## La$_{2}$AgCu$_{3}$As$_{4}$ (space group No. 115), neutral La monovacancy (V$_{\mathrm{La}}$), vs. pure elements, 30 atoms/cell
GGA-PBEsol results
defect formation energy: 3.69 eV

## Sb$_{6}$S$_{4}$Se$_{2}$Te$_{3}$, neutral S antisite on the Se site (S$_{\mathrm{Se}}$) (3-fold site) in a sheet, vs. pure elements, 30 atoms/cell
GGA-PBEsol results
defect formation energy: 0.01 eV

## TiSn$_{3}$NbS$_{10}$ (space group No. 156), neutral S monovacancy (V$_{\mathrm{S}}$) (site 1 of 10), vs. pure elements, 45 atoms/cell
r²SCAN+D3(BJ) results
defect formation energy: 2.03 eV

## Hf2SnS3Se3 (space group P3m1), neutral Se-on-S antisite (site 1 of 3), 63-atom cell, from the pure elements
r²SCAN+D3(BJ) results
defect formation energy: 0.51 eV

## CsI2Br (space group Pnma), neutral Br vacancy, 32-atom cell, from the pure elements
r²SCAN results
defect formation energy: 1.49 eV

## La$_{3}$CrAlS$_{7}$ (space group No. 173), neutral La monovacancy (V$_{\mathrm{La}}$), vs. pure elements, 24 atoms/cell
MACE-MPA-0 (machine-learned potential) results
defect formation energy: 5.02 eV

## Cs$_{3}$Rb$_{2}$CuSb$_{2}$ (space group No. 166), neutral Cs monovacancy (V$_{\mathrm{Cs}}$) (next to 4 Cs, 3 Cu, 4 Rb and 3 Sb), vs. pure elements, 32 atoms/cell
GGA-PBEsol results
remark: doubtful
defect formation energy: 1.04 eV

## Ir2Cu3Al3 (space group P3m1), neutral Ir vacancy (next to 6 Al and 5 Cu), 32-atom cell, from the pure elements
r²SCAN results
defect formation energy: 2.00 eV

## SrMg$_{2}$In$_{9}$ (space group No. 123), neutral In monovacancy (V$_{\mathrm{In}}$) (site 1 of 4), vs. pure elements, 24 atoms/cell
GGA-PBEsol results
defect formation energy: 0.44 eV

## NbMoSe$_{2}$Te$_{2}$ (space group No. 187), neutral Mo antisite on the Te site (Mo$_{\mathrm{Te}}$), vs. pure elements, 24 atoms/cell
DFT-LDA results
remark: doubtful: it includes the strain energy of another functional's geometry
defect formation energy: 3.97 eV

## Na$_{3}$Ca$_{3}$AlP$_{4}$ (space group No. 186), neutral P interstitial (P$_{\mathrm{i}}$), vs. pure elements, 44 atoms/cell
GGA-PBEsol results
defect formation energy: 1.19 eV

## Ba$_{2}$RuH$_{6}$ (space group No. 225), neutral Ba monovacancy (V$_{\mathrm{Ba}}$), vs. pure elements, 36 atoms/cell
SCAN+rVV10 results
defect formation energy: 6.30 eV

## TiPt$_{4}$Se$_{8}$Te$_{2}$ (space group No. 156), neutral Se antisite on the Pt site (Se$_{\mathrm{Pt}}$) (site 3 of 4), vs. pure elements, 45 atoms/cell
r²SCAN results
remark: doubtful: it includes the strain energy of another functional's geometry
defect formation energy: 2.19 eV

## In$_{4}$P$_{3}$As (space group No. 115), neutral In monovacancy (V$_{\mathrm{In}}$) (next to 4 P), vs. pure elements, 32 atoms/cell
BEEF-vdW results
remark: doubtful: it includes the strain energy of another functional's geometry
defect formation energy: 3.75 eV

## Mg$_{3}$CdSn$_{2}$O$_{8}$ (space group No. 12), neutral Sn monovacancy (V$_{\mathrm{Sn}}$), vs. pure elements, 28 atoms/cell
AM05 results
remark: doubtful: it includes the strain energy of another functional's geometry
defect formation energy: 10.33 eV

## Ba2Au (space group I4/mmm), neutral Ba vacancy, 27-atom cell, Ba-rich
PET-OMat-S (machine-learned potential) results
defect formation energy: 0.68 eV